Relaxed structures from a DFT study of the etch step (*Si)3SiCl + NH3(g) → (*Si)3Si(NH2) + HCl(g) (NH3 replacing Cl) on Si(111), with one Cl on each top Si atom

They can include metastable forms, forms that only their symmetry keeps from distorting, and reference structures, such as a clean host or a free molecule. Many lattices were held, and may come from another functional. Learned potentials proposed many of the starting structures, and made any amorphous part.

A slab (9 Cl, 12 H, 1 N and 54 Si atoms), relaxed in r2SCAN+rVV10 with the first 27 atoms held:
76
Lattice="11.531 0 0 -5.7655 9.9861 0 0 0 27.5" pbc="T T F"
H 1.921 1.11 6
H 5.765 1.11 6
H 9.609 1.11 6
H 0 4.439 6
H 3.843 4.439 6
H 7.687 4.439 6
H -1.922 7.767 6
H 1.921 7.767 6
H 5.765 7.767 6
Si 1.922 1.11 7.495
Si 5.765 1.11 7.495
Si 9.609 1.11 7.495
Si 0 4.438 7.495
Si 3.844 4.438 7.495
Si 7.687 4.438 7.495
Si -1.922 7.767 7.495
Si 1.922 7.767 7.495
Si 5.766 7.767 7.495
Si 0 0 8.28
Si 3.844 0 8.28
Si 7.687 0 8.28
Si -1.922 3.329 8.28
Si 1.922 3.329 8.28
Si 5.766 3.329 8.28
Si -3.844 6.657 8.28
Si 0 6.657 8.28
Si 3.844 6.657 8.28
Si 0.001 0 10.625
Si 3.845 0 10.627
Si 7.688 0.001 10.627
Si -1.921 3.329 10.627
Si 1.923 3.329 10.627
Si 5.766 3.329 10.626
Si -3.843 6.657 10.626
Si 0.002 6.658 10.628
Si 3.845 6.658 10.626
Si 0.002 2.219 11.41
Si 3.845 2.219 11.412
Si 7.688 2.22 11.412
Si -1.92 5.548 11.412
Si 1.925 5.548 11.412
Si 5.766 5.547 11.408
Si -3.842 8.876 11.411
Si 0.001 8.878 11.414
Si 3.845 8.877 11.41
Si 0.003 2.219 13.763
Si 3.846 2.221 13.766
Si 7.689 2.223 13.766
Si -1.922 5.547 13.766
Si 1.926 5.547 13.766
Si 5.765 5.547 13.758
Si -3.843 8.874 13.764
Si 0.003 8.878 13.769
Si 3.847 8.876 13.764
Si 1.925 1.108 14.529
Si 5.768 1.112 14.535
Si 9.611 1.11 14.528
Si 0.003 4.439 14.529
Si 3.847 4.438 14.538
Si 7.686 4.442 14.537
Si -1.92 7.767 14.533
Si 1.926 7.767 14.532
Si 5.768 7.764 14.533
Cl 1.929 1.107 16.592
Cl 5.769 1.122 16.598
Cl 9.613 1.112 16.591
Cl 0.008 4.438 16.592
Cl 3.869 4.446 16.594
Cl 7.66 4.458 16.594
Cl 5.767 7.735 16.589
Cl -1.922 7.766 16.595
Cl 1.93 7.768 16.595
N 5.67 5.496 19.477
H 5.669 4.552 19.85
H 4.852 5.96 19.857
H 6.479 5.964 19.872

A slab (9 Cl, 12 H, 1 N and 54 Si atoms), relaxed in r2SCAN+rVV10 with the first 27 atoms held:
76
Lattice="11.531 0 0 -5.7655 9.9861 0 0 0 27.5" pbc="T T F"
H 1.921 1.11 6
H 5.765 1.11 6
H 9.609 1.11 6
H 0 4.439 6
H 3.843 4.439 6
H 7.687 4.439 6
H -1.922 7.767 6
H 1.921 7.767 6
H 5.765 7.767 6
Si 1.922 1.11 7.495
Si 5.765 1.11 7.495
Si 9.609 1.11 7.495
Si 0 4.438 7.495
Si 3.844 4.438 7.495
Si 7.687 4.438 7.495
Si -1.922 7.767 7.495
Si 1.922 7.767 7.495
Si 5.766 7.767 7.495
Si 0 0 8.28
Si 3.844 0 8.28
Si 7.687 0 8.28
Si -1.922 3.329 8.28
Si 1.922 3.329 8.28
Si 5.766 3.329 8.28
Si -3.844 6.657 8.28
Si 0 6.657 8.28
Si 3.844 6.657 8.28
Si 0.001 0.012 10.627
Si 3.85 0.011 10.634
Si 7.688 0 10.622
Si -1.911 3.325 10.628
Si 1.928 3.331 10.64
Si 5.759 3.322 10.627
Si 0.016 6.657 10.634
Si 3.836 6.655 10.627
Si 7.677 6.652 10.606
Si 0.01 2.224 11.447
Si 7.69 2.218 11.398
Si 5.758 5.542 11.391
Si -1.927 5.557 11.366
Si -3.84 8.867 11.368
Si 0.006 8.879 11.42
Si 3.844 8.878 11.4
Si 3.844 2.227 11.459
Si 1.932 5.54 11.458
Si 7.693 2.219 13.748
Si 5.686 5.503 13.728
Si -1.923 5.56 13.696
Si -3.838 8.871 13.7
Si 0.018 2.23 13.819
Si 3.836 2.243 13.839
Si 1.943 5.527 13.837
Si 0.005 8.879 13.781
Si 3.844 8.882 13.751
Si 7.678 4.461 14.438
Si 5.776 7.746 14.442
Si 5.767 1.12 14.526
Si 9.613 1.112 14.53
Si -1.929 7.765 14.502
Si 1.932 7.758 14.53
Si 1.92 1.054 14.56
Si -0.048 4.466 14.555
Si 3.797 4.406 14.812
Cl 2.382 3.588 16.414
Cl 7.719 4.429 16.533
N 4.675 4.891 16.502
H 5.558 5.402 16.467
Cl 5.76 7.78 16.536
Cl 1.809 0.571 16.567
Cl 9.565 1.087 16.596
Cl 5.752 1.181 16.609
Cl -0.512 4.615 16.563
Cl 1.982 7.698 16.611
Cl -1.917 7.768 16.564
H 4.828 4.024 17.021
H 4.006 5.444 17.04

A slab (9 Cl, 12 H, 1 N and 54 Si atoms), relaxed in r2SCAN+rVV10 with the first 27 atoms held:
76
Lattice="11.531 0 0 -5.7655 9.9861 0 0 0 27.5" pbc="T T F"
H 1.921 1.11 6
H 5.765 1.11 6
H 9.609 1.11 6
H 0 4.439 6
H 3.843 4.439 6
H 7.687 4.439 6
H -1.922 7.767 6
H 1.921 7.767 6
H 5.765 7.767 6
Si 1.922 1.11 7.495
Si 5.765 1.11 7.495
Si 9.609 1.11 7.495
Si 0 4.438 7.495
Si 3.844 4.438 7.495
Si 7.687 4.438 7.495
Si -1.922 7.767 7.495
Si 1.922 7.767 7.495
Si 5.766 7.767 7.495
Si 0 0 8.28
Si 3.844 0 8.28
Si 7.687 0 8.28
Si -1.922 3.329 8.28
Si 1.922 3.329 8.28
Si 5.766 3.329 8.28
Si -3.844 6.657 8.28
Si 0 6.657 8.28
Si 3.844 6.657 8.28
Si 0.001 0.013 10.626
Si 3.85 0.012 10.633
Si 7.687 0.001 10.621
Si -1.911 3.325 10.627
Si 1.928 3.331 10.64
Si 5.757 3.322 10.628
Si 7.674 6.65 10.606
Si 0.015 6.656 10.632
Si 3.835 6.654 10.627
Si 0.011 2.226 11.448
Si 7.69 2.219 11.396
Si 5.755 5.541 11.398
Si -1.928 5.558 11.363
Si -3.841 8.866 11.364
Si 0.005 8.879 11.416
Si 3.844 8.879 11.396
Si 3.844 2.227 11.462
Si 1.931 5.541 11.459
Si 7.694 2.219 13.745
Si 5.677 5.498 13.738
Si -1.921 5.563 13.691
Si -3.835 8.872 13.694
Si 3.843 8.886 13.745
Si 0.019 2.232 13.82
Si 3.839 2.236 13.843
Si 1.939 5.531 13.837
Si 0.006 8.879 13.775
Si 7.68 4.463 14.427
Si 5.778 7.748 14.428
Si 5.772 1.116 14.529
Si 9.615 1.115 14.528
Si -1.928 7.767 14.499
Si 1.933 7.763 14.526
Si 1.92 1.052 14.562
Si -0.05 4.469 14.557
Si 3.774 4.394 14.822
Cl 2.307 3.549 16.392
Cl 7.724 4.416 16.531
H 5.6 4.498 16.548
N 4.649 4.889 16.469
Cl 5.751 7.804 16.532
Cl 1.813 0.537 16.562
Cl 9.572 1.093 16.594
Cl 5.765 1.167 16.607
Cl -0.541 4.644 16.558
H 4.777 5.908 16.557
Cl 1.981 7.712 16.603
Cl -1.918 7.773 16.561
H 4.093 4.559 17.258

A slab (9 Cl, 12 H, 1 N and 54 Si atoms), relaxed in r2SCAN+rVV10 with the first 27 atoms held:
76
Lattice="11.531 0 0 -5.7655 9.9861 0 0 0 27.5" pbc="T T F"
H 1.921 1.11 6
H 5.765 1.11 6
H 9.609 1.11 6
H 0 4.439 6
H 3.843 4.439 6
H 7.687 4.439 6
H -1.922 7.767 6
H 1.921 7.767 6
H 5.765 7.767 6
Si 1.922 1.11 7.495
Si 5.765 1.11 7.495
Si 9.609 1.11 7.495
Si 0 4.438 7.495
Si 3.844 4.438 7.495
Si 7.687 4.438 7.495
Si -1.922 7.767 7.495
Si 1.922 7.767 7.495
Si 5.766 7.767 7.495
Si 0 0 8.28
Si 3.844 0 8.28
Si 7.687 0 8.28
Si -1.922 3.329 8.28
Si 1.922 3.329 8.28
Si 5.766 3.329 8.28
Si -3.844 6.657 8.28
Si 0 6.657 8.28
Si 3.844 6.657 8.28
Si 3.845 0.003 10.632
Si 1.921 3.327 10.626
Si 5.765 3.329 10.624
Si 9.608 3.328 10.626
Si -3.842 6.66 10.623
Si 0.003 6.655 10.632
Si 3.843 6.655 10.625
Si 1.921 9.984 10.627
Si 5.765 9.985 10.626
Si -0.002 2.217 11.41
Si 3.844 2.224 11.418
Si 7.686 2.217 11.408
Si -1.924 5.548 11.409
Si 1.927 5.542 11.417
Si 5.769 5.549 11.398
Si -3.844 8.877 11.413
Si 0.001 8.875 11.419
Si 3.843 8.873 11.411
Si 5.742 5.534 13.742
Si -0.005 2.216 13.762
Si 3.835 2.229 13.774
Si 7.685 2.217 13.761
Si -1.931 5.547 13.761
Si 1.927 5.529 13.772
Si -3.848 8.875 13.768
Si -0.001 8.872 13.778
Si 3.841 8.871 13.765
Si 1.918 1.108 14.534
Si 5.758 1.112 14.525
Si 9.605 1.105 14.531
Si -0.011 4.437 14.525
Si 7.671 4.441 14.514
Si 1.924 7.749 14.529
Si 5.763 7.749 14.518
Si -1.927 7.764 14.536
Si 3.838 4.433 14.599
N 3.815 4.421 16.34
Cl 1.918 1.119 16.594
Cl 9.602 1.1 16.591
Cl 5.744 1.152 16.596
Cl -0.03 4.436 16.584
Cl 7.642 4.433 16.584
Cl 1.959 7.695 16.599
Cl 5.747 7.711 16.588
Cl -1.926 7.764 16.597
H 4.573 3.898 16.773
H 3.784 5.343 16.769
H 2.648 3.841 17.877
Cl 2.371 3.768 19.146

A slab (9 Cl, 12 H, 1 N and 54 Si atoms), relaxed in r2SCAN+rVV10 with the first 27 atoms held:
76
Lattice="11.531 0 0 -5.7655 9.9861 0 0 0 27.5" pbc="T T F"
H 1.921 1.11 6
H 5.765 1.11 6
H 9.609 1.11 6
H 0 4.439 6
H 3.843 4.439 6
H 7.687 4.439 6
H -1.922 7.767 6
H 1.921 7.767 6
H 5.765 7.767 6
Si 1.922 1.11 7.495
Si 5.765 1.11 7.495
Si 9.609 1.11 7.495
Si 0 4.438 7.495
Si 3.844 4.438 7.495
Si 7.687 4.438 7.495
Si -1.922 7.767 7.495
Si 1.922 7.767 7.495
Si 5.766 7.767 7.495
Si 0 0 8.28
Si 3.844 0 8.28
Si 7.687 0 8.28
Si -1.922 3.329 8.28
Si 1.922 3.329 8.28
Si 5.766 3.329 8.28
Si -3.844 6.657 8.28
Si 0 6.657 8.28
Si 3.844 6.657 8.28
Si 0.001 0 10.626
Si 3.843 0 10.627
Si 7.687 0 10.627
Si -1.921 3.329 10.627
Si 1.923 3.329 10.627
Si 5.766 3.328 10.627
Si -3.843 6.657 10.627
Si 0 6.657 10.628
Si 3.844 6.657 10.627
Si 0.001 2.219 11.411
Si 3.845 2.219 11.411
Si 7.689 2.219 11.412
Si -1.921 5.547 11.413
Si 1.923 5.547 11.412
Si 5.767 5.547 11.411
Si -3.843 8.876 11.412
Si 0 8.877 11.411
Si 3.845 8.876 11.41
Si 0.002 2.219 13.765
Si 3.845 2.218 13.764
Si 7.688 2.22 13.765
Si -1.923 5.547 13.767
Si 1.926 5.545 13.766
Si 5.765 5.544 13.764
Si -3.844 8.876 13.766
Si -0.001 8.879 13.764
Si 3.844 8.877 13.763
Si 1.924 1.109 14.533
Si 5.767 1.11 14.536
Si 9.61 1.11 14.531
Si 0.002 4.439 14.533
Si 3.846 4.435 14.539
Si 7.688 4.438 14.538
Si -1.921 7.766 14.534
Si 1.922 7.767 14.526
Si 5.765 7.763 14.53
Cl 1.928 1.112 16.593
Cl 5.769 1.118 16.596
Cl 9.611 1.108 16.592
Cl 0.004 4.436 16.595
Cl 3.855 4.435 16.596
Cl 7.679 4.436 16.597
Cl -1.917 7.767 16.595
Cl 1.921 7.776 16.591
Cl 5.769 7.76 16.594
H 3.767 6.701 18.803
H 2.389 5.861 18.968
N 3.294 6.027 19.396
H 3.116 6.49 20.282

A slab (9 Cl, 12 H, 1 N and 54 Si atoms), relaxed in r2SCAN+rVV10 with the first 27 atoms held:
76
Lattice="11.531 0 0 -5.7655 9.9861 0 0 0 27.5" pbc="T T F"
H 1.921 1.11 6
H 5.765 1.11 6
H 9.609 1.11 6
H 0 4.439 6
H 3.843 4.439 6
H 7.687 4.439 6
H -1.922 7.767 6
H 1.921 7.767 6
H 5.765 7.767 6
Si 1.922 1.11 7.495
Si 5.765 1.11 7.495
Si 9.609 1.11 7.495
Si 0 4.438 7.495
Si 3.844 4.438 7.495
Si 7.687 4.438 7.495
Si -1.922 7.767 7.495
Si 1.922 7.767 7.495
Si 5.766 7.767 7.495
Si 0 0 8.28
Si 3.844 0 8.28
Si 7.687 0 8.28
Si -1.922 3.329 8.28
Si 1.922 3.329 8.28
Si 5.766 3.329 8.28
Si -3.844 6.657 8.28
Si 0 6.657 8.28
Si 3.844 6.657 8.28
Si 0.001 0 10.626
Si 1.923 3.326 10.627
Si 5.766 3.326 10.627
Si 9.609 3.326 10.627
Si -3.844 6.656 10.627
Si 0 6.655 10.628
Si 3.844 6.655 10.627
Si -1.922 9.984 10.627
Si 1.922 9.984 10.627
Si 0.001 2.218 11.411
Si 3.846 2.217 11.412
Si 7.688 2.216 11.412
Si -1.922 5.545 11.412
Si 1.923 5.545 11.411
Si 5.767 5.545 11.411
Si -3.843 8.874 11.41
Si 0.001 8.875 11.412
Si 3.846 8.874 11.41
Si 0.003 2.216 13.763
Si 3.845 2.216 13.765
Si 7.688 2.213 13.766
Si -1.922 5.543 13.765
Si 1.924 5.543 13.764
Si 5.767 5.543 13.765
Si -3.842 8.879 13.763
Si 0.001 8.874 13.765
Si 3.845 8.874 13.763
Si 1.924 1.109 14.539
Si 5.766 1.106 14.537
Si 9.613 1.106 14.532
Si 0.002 4.434 14.532
Si 3.846 4.434 14.534
Si 7.688 4.432 14.533
Si -1.922 7.764 14.529
Si 1.924 7.762 14.531
Si 5.769 7.764 14.527
Cl 1.926 1.088 16.592
Cl 5.763 1.103 16.598
Cl 9.62 1.102 16.593
Cl 0.005 4.435 16.593
Cl 3.846 4.431 16.595
Cl 7.687 4.425 16.595
Cl -1.912 7.764 16.594
Cl 1.926 7.761 16.593
Cl 5.765 7.758 16.592
H -3.848 8.752 18.632
N -3.905 9.329 19.465
H -4.792 9.111 19.907
H -3.183 8.998 20.097

A slab (8 Cl, 11 H, 1 N and 54 Si atoms), relaxed in r2SCAN+rVV10 with the first 27 atoms held:
74
Lattice="11.531 0 0 -5.7655 9.9861 0 0 0 27.5" pbc="T T F"
H 1.921 1.11 6
H 5.765 1.11 6
H 9.609 1.11 6
H 0 4.439 6
H 3.843 4.439 6
H 7.687 4.439 6
H -1.922 7.767 6
H 1.921 7.767 6
H 5.765 7.767 6
Si 1.922 1.11 7.495
Si 5.765 1.11 7.495
Si 9.609 1.11 7.495
Si 0 4.438 7.495
Si 3.844 4.438 7.495
Si 7.687 4.438 7.495
Si -1.922 7.767 7.495
Si 1.922 7.767 7.495
Si 5.766 7.767 7.495
Si 0 0 8.28
Si 3.844 0 8.28
Si 7.687 0 8.28
Si -1.922 3.329 8.28
Si 1.922 3.329 8.28
Si 5.766 3.329 8.28
Si -3.844 6.657 8.28
Si 0 6.657 8.28
Si 3.844 6.657 8.28
Si 0.003 0 10.626
Si 3.846 0.002 10.629
Si 7.688 0 10.628
Si -1.921 3.328 10.628
Si 1.924 3.33 10.625
Si 5.767 3.328 10.626
Si -3.843 6.656 10.631
Si 0.001 6.657 10.625
Si 3.844 6.656 10.624
Si 0.004 2.22 11.408
Si 3.845 2.222 11.413
Si 7.689 2.219 11.415
Si -1.919 5.546 11.415
Si 1.923 5.549 11.407
Si 5.764 5.545 11.414
Si -3.842 8.877 11.415
Si 0.003 8.875 11.414
Si 3.848 8.876 11.407
Si 0.006 2.218 13.762
Si 3.856 2.234 13.766
Si 7.691 2.218 13.771
Si -1.913 5.542 13.771
Si 1.955 5.53 13.754
Si 5.761 5.534 13.766
Si -3.838 8.876 13.772
Si 0.011 8.874 13.77
Si 3.846 8.871 13.76
Si 1.938 1.116 14.52
Si 5.768 1.106 14.535
Si 9.616 1.105 14.527
Si 0.023 4.442 14.519
Si 7.693 4.439 14.536
Si 1.929 7.747 14.52
Si -1.913 7.764 14.533
Si 5.77 7.755 14.519
Si 3.866 4.428 14.611
N 3.981 4.373 16.314
Cl 5.775 1.09 16.598
Cl 9.627 1.099 16.59
Cl 1.956 1.152 16.594
Cl 0.061 4.436 16.588
Cl 7.705 4.441 16.6
Cl 1.955 7.729 16.588
Cl 5.753 7.719 16.593
Cl -1.921 7.771 16.596
H 4.276 5.185 16.839
H 3.372 3.774 16.856

A slab (8 Cl, 11 H, 1 N and 54 Si atoms), relaxed in r2SCAN+rVV10 with the first 27 atoms held:
74
Lattice="11.531 0 0 -5.7655 9.9861 0 0 0 27.5" pbc="T T F"
H 1.922 1.11 6
H 5.765 1.11 6
H 9.609 1.11 6
H 0 4.438 6
H 3.843 4.438 6
H 7.687 4.438 6
H -1.922 7.767 6
H 1.922 7.767 6
H 5.765 7.767 6
Si 1.922 1.11 7.495
Si 5.766 1.11 7.495
Si 9.609 1.11 7.495
Si 0 4.438 7.495
Si 3.844 4.438 7.495
Si 7.687 4.438 7.495
Si -1.922 7.767 7.495
Si 1.922 7.767 7.495
Si 5.766 7.767 7.495
Si 0 0 8.28
Si 3.844 0 8.28
Si 7.687 0 8.28
Si -1.922 3.329 8.28
Si 1.922 3.329 8.28
Si 5.766 3.329 8.28
Si -3.844 6.658 8.28
Si 0 6.658 8.28
Si 3.844 6.658 8.28
Si 3.845 0.002 10.629
Si -1.921 3.327 10.628
Si 1.923 3.33 10.625
Si 5.768 3.329 10.626
Si -0.001 6.658 10.625
Si 3.843 6.655 10.625
Si 7.687 6.656 10.63
Si -5.763 9.985 10.626
Si 1.923 9.985 10.629
Si 0.003 2.218 11.408
Si 3.845 2.223 11.412
Si 7.689 2.217 11.416
Si -1.92 5.546 11.414
Si 1.921 5.549 11.407
Si 5.764 5.545 11.414
Si -3.842 8.876 11.417
Si 0.002 8.876 11.414
Si 3.848 8.875 11.41
Si 0.003 2.218 13.762
Si 3.854 2.234 13.764
Si 7.69 2.218 13.773
Si -1.919 5.542 13.77
Si 1.951 5.531 13.755
Si 5.758 5.535 13.767
Si -3.839 8.876 13.776
Si 0.007 8.876 13.77
Si 3.843 8.872 13.764
Si 1.936 1.117 14.52
Si 5.766 1.108 14.537
Si 9.614 1.105 14.533
Si 0.017 4.443 14.517
Si 7.689 4.44 14.537
Si 1.924 7.747 14.521
Si -1.915 7.763 14.537
Si 5.767 7.755 14.522
Si 3.862 4.427 14.609
N 3.976 4.363 16.313
Cl 5.773 1.088 16.601
Cl 9.627 1.099 16.597
Cl 1.958 1.158 16.594
Cl 0.041 4.432 16.586
Cl 7.705 4.443 16.601
Cl 1.942 7.722 16.59
Cl 5.745 7.719 16.596
Cl -1.917 7.762 16.6
H 3.398 3.726 16.846
H 4.222 5.185 16.847
